Compound	Space group	Case	Functional	Remark	Result
wurtzite ZnO with Mg on 25% of the cation sites, with the dopants confined to every second basal plane	-	stress-free, Zn36Mg12O48 cell, uniform polarization reversal through the layered hexagonal structure	DFT-PBEsol	not checked against measurements	switching barrier 74.2 meV per formula unit; energy of the reversed state relative to the start, with the dopants left in place 0.1 meV per formula unit
GaN	-	mercury-for-gallium substitution (Hg<sub>Ga</sub>), in its lowest form at each charge	DD-r2SCAN	not checked against measurements	relaxation volume (charge -1, Fermi level at the valence band top) 9.9 Å³; relaxation volume (charge -1, Fermi level at the conduction band bottom) 3.9 Å³; slope of the formation energy with tensile biaxial strain in the (001) plane (charge -1, Fermi level at the valence band top) -159 meV/%; slope of the formation energy with tensile strain under uniaxial stress along [100] (charge -1, Fermi level at the valence band top) -54 meV/%
ZnO	-	missing zinc atom complexed with a missing oxygen atom (v<sub>Zn</sub>–v<sub>O</sub>), charge +1, spin 1/2, about C1 symmetry, nucleus: Zn with 4 O at 1.93 to 2.00 Å, 2.0 Å from the atom with the most spin, the lower in isotropic coupling's size of 2 such	r2SCAN on HSE06 geometries	the isotropic part lacks core polarization	isotropic ⁶⁷Zn hyperfine coupling a -17.5 MHz; axial ⁶⁷Zn hyperfine coupling b (A∥ = a + 2b) -1.78 MHz
surface reaction CH<sub>3</sub>CH<sub>2</sub>OH_ads → CH<sub>2</sub>CH<sub>2</sub>OH_ads + H_ads on single-crystal Ir(111)	-	-	rev-vdW-DF2	-	C-H distance in the transition state (breaking bond) 1.46 Å; magnitude of the transition state's imaginary frequency (rigid slab) 804 cm-1; net Bader charge on the adsorbate in the transition state 0.11 e; zero-point correction to the forward barrier -0.13 eV
bare TiN(100)	-	reaction MoCl5 → MoCl4* + Cl* at a full inhibitor layer of acetic acid (bound by AcOH → C2H3O2* + ½ H2; 5.6 per nm²), 1.78 nm² cell	r2SCAN+rVV10	not checked against measurements; a product has no bond to the surface, and might desorb; its electronic state is in doubt	reaction energy (from the separated reactants to the adsorbed products) -0.07 eV
amorphous oxide of In and Ga in the atomic ratio 3:1	-	O atom (bonded to 3 In; 2.98 Å from the defect) at interstitial H (charge -1; as a hydroxyl; nearest metals In at 2.5 Å, In at 2.5 Å, In at 2.8 Å, In at 3.0 Å and In at 3.1 Å)	DFT-r2SCAN	such values missed their lab check; a learned potential made the glass; it may ionize in a larger cell; metals trap two of the electrons, and in HSE06 such forms are almost never as stable as charge +1; includes a lasting rearrangement of the glass	quadrupole coupling C_Q of ¹⁷O 4.69 MHz; field-gradient asymmetry η 0.43
bare RuAl(110)	-	surface Ru atom (bonded to 6 Al and 4 Ru, and to N of the adsorbate; 0.3 Å above the adsorbate-free surface's top heavy atom) beside intact adsorbed NO, coverage 1.00 per nm²	RPBE ΔSCF on r2SCAN+rVV10 geometries	its lab check passed, but had no case like this; at best metastable, as a reacted form is lower	core-level Ru 3d5/2 binding-energy shift (relative to the substrate's own line) 1.17 eV
AlNi	Pm-3m, no. 221	lithium diffusing by the vacancy mechanism, on Al's site, paired with a vacancy of Al, rich limits set by the pure elements or spontaneous vacancies, ignoring other compounds	optB86b-vdW on r2SCAN geometries	the same calculation in r2SCAN missed its lab check; an upper bound; diffusion in real samples may be far faster	activation energy of diffusion with equilibrium vacancies (Ni-rich) 2.71 eV; activation energy of diffusion with equilibrium vacancies (Al-rich) 3.78 eV
Cu<sub>2</sub>O(100) with a bridging OH density of 5.6 nm⁻², as a model of the native oxide on Cu	-	reaction H2 → H* + H*, 1.43 nm² cell, gas at 10 Pa	transition-state theory on HSE06-D3(BJ)//r2SCAN+rVV10	r2SCAN+rVV10 missed its lab check on barriers; a higher saddle may lie on the way; a lower path may exist; the product can fall back, so it assumes a further step that takes 1 s; with estimated vibrations	log10 of the net rate per site in s⁻¹, ignoring competing reactions (150 °C) -15.5; log10 of the net rate per site in s⁻¹, ignoring competing reactions (250 °C) -12.8; log10 of the net rate per site in s⁻¹, ignoring competing reactions (350 °C) -12.6; log10 of the net rate per site in s⁻¹, ignoring competing reactions (450 °C) -12.5
vacancy-compensated Mg-doped Pca2₁ ZrO<sub>2</sub>, Mg on 3.12% of cation sites and vacancies on 1.56% of O sites	-	(111) film at +2% biaxial strain, one quasi-random Zr31MgO63 cell, single domain, axis 1 the long one and 3 along the polarization as counted from fluorite	r2SCAN+rVV10	not checked against measurements	elastic constant C44 71 GPa; elastic constant C55 56 GPa; elastic constant C66 94 GPa
MgO	-	zirconium-for-magnesium substitution (Zr<sub>Mg</sub>), charge +2	DFT-r2SCAN	such values missed their lab check	initial-state O 1s binding-energy shift from the perfect crystal (mean over 6 atoms 2.1 Å from the defect's centre) 1.83 eV
hydroxylated monoclinic ZrO<sub>2</sub>(-111) facet bearing 4.5 bridging OH groups per square nanometer	-	reaction O-H* + RuCp2 → O-Ru(C5H5)* + CpH (RuCp2 = bis(cyclopentadienyl)ruthenium), 1.33 nm² cell	r2SCAN+rVV10	-	Bader charge of the reacting O atom at the transition state -1.26 e; Bader charge of the reacting H atom at the transition state 0.22 e; Bader charge of the reacting Ru atom at the transition state 0.77 e
a-SiO<sub>2</sub> slab with 4.1 surface OH per nm²	-	(benzene)(1,3-cyclohexadiene)ruthenium adsorbed on a full inhibitor layer of bis(dimethylamino)dimethylsilane (bound by SiMe2(NMe2)2 + H* → SiC4H12N* + C2H7N; 2.1 per nm²), less one molecule per cell,, 1.45 nm² cell	r2SCAN+rVV10	not checked against measurements; one patch of a glass that a learned potential made; the reference layer relaxed to a lower form; the slab has a lower form	molecular adsorption energy (negative if bound) -0.79 eV
*HN(CH<sub>3</sub>)<sub>2</sub> → *N(CH<sub>3</sub>)<sub>2</sub> + *H on t-WSi<sub>2</sub>(112) (tetragonal phase, Si-terminated)	-	-	optB88-vdW//rev-vdW-DF2	the same calculation in rev-vdW-DF2 missed its lab check	activation barrier from the adsorbed reactant 0.98 eV; energy of the transition state relative to the gas-phase reactant -0.47 eV
Ga<sub>0.75</sub>Sc<sub>0.25</sub>N (wurtzite), Lu content 4.17% of cation sites	-	stress-free, one quasi-random Ga34Sc12Lu2N48 cell	DFT-r2SCAN	the same calculation in r2SCAN+rVV10 missed its lab check	optical permittivity perpendicular to c 5.72; optical permittivity along c 5.85
(31-42) twinning boundary in the WC-type phase of TaN	-	-	r2SCAN + Landauer transport	this method missed its lab check on pure metals' clean boundaries; a lower structure may exist; sensitive to the cell, as the crystal has few channels	specific resistance 115 fΩ m²; mean electron reflection probability 79.1 %; Landauer conductance per area 0.006900 ×10¹⁵ S/m²
an O vacancy holding one H in amorphous In-Zn oxide (In:Zn = 1:2)	-	mean over sites	DFT-HSE06	a learned potential made the glass; not checked against measurements; leaves out levels buried in the valence band, so may be too shallow; some of its traps are shallow in r2SCAN, and may ionise in a larger cell	filled Kohn-Sham defect level relative to the conduction band minimum (charge -1) -0.35 eV
tricarbonyl(1,3-cyclohexadiene)ruthenium adsorbed on amorphous Al2O3 with 7.2 OH per nm²	-	coverage 0.90 per nm², intact	r2SCAN+rVV10	not checked against measurements; one small patch, and a learned potential made the glass; the surface is metastable, as it has a lower form	adsorption energy (negative if bound) -0.94 eV
m-HfO<sub>2</sub>(-111) surface with mixed hydroxylation, 2.3 bridging and 2.3 terminal OH per nm²	-	reaction OH* + CF3COOH → O2CCF3* + H2O (surface group's replacement), 1.31 nm² cell	r2SCAN+rVV10	not checked against measurements	reaction energy (from the separated reactants to the separated products) -0.94 eV; reaction energy (from the separated reactants to the separated products, at the best site found) -1.24 eV; reaction energy (from the separated reactants to the adsorbed products, before desorption) -2.21 eV; desorption energy of the gaseous product 1.27 eV
surface reaction Rh(C<sub>2</sub>H<sub>5</sub>)Cl<sub>2</sub>_ads → Rh(C<sub>2</sub>H<sub>4</sub>)Cl<sub>2</sub>_ads + H_ads on single-crystal Rh(111)	-	-	optB88-vdW//rev-vdW-DF2	this method puts whole depositions too far uphill	reaction energy (each species adsorbed separately) -0.34 eV
dissociative electron attachment to gas-phase SnCl(OH) forming OH⁻ and SnCl	-	-	ωB97M-V//ωB97X-D3(BJ)	not checked against measurements	thermochemical threshold energy at 0 K 2.27 eV
wurtzite BeO	-	hafnium-for-beryllium substitution (Hf<sub>Be</sub>), charge +2, no free-carrier scattering, 1e20 defects/cm³, averaged over directions	r2SCAN + T-matrix and Boltzmann transport	this method missed its lab check on dopants that give free carriers; the defect's scattering is probably a little low; rough, as an atom is too loosely held to be harmonic	lattice thermal conductivity at 300 K (free paths limited by boundaries to 20 nm) 40.8 W/(m K); lattice thermal conductivity at 300 K (free paths limited by boundaries to 100 nm) 79.9 W/(m K); lattice thermal conductivity at 300 K (free paths limited by boundaries to 1000 nm) 107 W/(m K)
4H-SiC	-	chromium-for-silicon substitution (Cr<sub>Si</sub>), on the 2b site with 4 C neighbours at a mean 1.89 Å, in the growth that favours it most, with chemical potentials relative to the elements of -0.01 eV for Cr and -0.59 eV for Si	r2SCAN with HSE06 band edges	an unsure finite-size correction; not checked against measurements	formation energy with Fermi level at valence band top (charge -3) 11.60 eV
bare Mo(110)	-	surface Mo atom (bonded to 10 Mo, and to 2 C of the adsorbate; 0.1 Å above the adsorbate-free surface's top heavy atom) beside reacted PhSH (split into C6H5S (on Mo) and H (on Mo)), coverage 0.89 per nm²	RPBE ΔSCF on r2SCAN+rVV10 geometries	its lab check passed, but had no case like this; other products may be lower	core-level Mo 3d5/2 binding energy (from the Fermi level, calibrated to one measured line) 227.80 eV; core-level Mo 3d5/2 binding-energy shift (relative to the substrate's own line) -0.10 eV